Compound & Space group & Method & Remark & Energy of mixing from Ta3Nb3Pt2 and Ti3Nb3Pt2 in the R32 structure [meV/atom] \\
\hline
TaTi2Nb3Pt2 & C2 & vdW-DF-C09 & doubtful: it includes the strain energy of another functional's geometry & -10.13 \\